Simulation summary

HSE06 gives Zn₂CdBeS₂Te₂ in #6 an energy of mixing from Cd3BeS2Te2 and Zn3BeS2Te2 in the Pm structure of -1.608 meV/atom.